Computed values

* wurtzite GaN alloyed with Ca and Si at 16.7% and 16.7% of the cation sites, respectively, (0001) film, 0% epitaxial strain, one Ga32Ca8Si8N48 SQS supercell: PBEsol (remark: not checked against measurements) longitudinal acoustic velocity along c (open circuit) 7.42 km s⁻¹
* wurtzite ZnO with Sc on 8.33% of the cation sites and compensating vacancies on 4.17% of the cation sites, stress-free, one quasi-random Zn42Sc4O48 cell: PBEsol (remark: not checked against measurements) longitudinal acoustic velocity along c (open circuit) 5.78 km s⁻¹
* wurtzite Al0.67Sc0.33N alloyed with Ca and Hf at 4.17% and 4.17% of the cation sites, respectively, 0 GPa, Al28Sc16Hf2Ca2N48 quasirandom supercell, single configuration: HSE06 longitudinal acoustic velocity along c (open circuit) 8.11 km s⁻¹